Simulation summary

When an O atom (bonded to 1 C at 1.45 Å and 1 Al at 1.76 Å with an angle of 138°; 2.4 Å from the defect's centre; 0.6 Å into the amorphous Al2O3 from the interface at the C face (000-1) of 4H-SiC) at an O vacancy (charge 0; 1.8 Å into the amorphous Al2O3 from the interface at the C face (000-1) of 4H-SiC) in a stack of Al2O3 on (0001)-oriented SiC (4H polytype) is calculated with r2SCAN ΔSCF on HSE06 geometries (remark: atoms' shifts narrowly missed their lab check; one small model of the interface), the O 1s CLS vs. the same atom with the defect absent is 0.20 eV.
We ran LAK ΔSCF on r2SCAN geometries on an O atom (bonded to 4 Al at 1.79 to 2.27 Å; 3.5 Å from the defect's centre; 3.5 Å into the amorphous Al2O3 from the electrode's outer plane) at N on O's site (1.0 Å outside the electrode's outer plane) in a stack of Mo(110)/amorphous Al2O3/Mo(110) with an excess of 6.2 O atoms nm⁻² (remark: atoms' shifts narrowly missed their lab check; one small model of the interface; the stack has a lower, rebuilt form; includes a wider rearrangement of the stack; atoms move off their sites) and found that its O 1s CLS vs. the same atom with the defect absent is -0.24 eV.